{"compound": "α-Ge", "system": "In-vacancy complex (In_Ge–v_Ge), at the measured lattice, charge -2, spin 1/2, about C2h symmetry, nucleus: Ge with 4 Ge at 2.45 to 2.49 Å, 4.61 Å from the atom with the most spin, mean of 2 alike", "method": "r²SCAN on HSE06 geometries", "remark": "probably depends on the cell's size; sensitive to the k-mesh; the isotropic part lacks core polarization", "isotropic ⁷³Ge hyperfine constant [MHz]": 1.79, "anisotropic ⁷³Ge hyperfine coupling constant b (A∥ = a + 2b) [MHz]": 0.17}
{"compound": "argutite (GeO2)", "system": "Mn-for-Ge substitution (Mn_Ge), charge -1, spin 2, about D2h symmetry, nucleus: Ge with 6 O at 1.85 to 1.93 Å, 2.86 Å from the atom with the most spin, mean of 2 alike", "method": "DD-PBE0 on HSE06 geometries", "remark": "the isotropic part lacks core polarization", "isotropic ⁷³Ge hyperfine constant [MHz]": -3.91, "anisotropic ⁷³Ge hyperfine coupling constant b (A∥ = a + 2b) [MHz]": -0.17}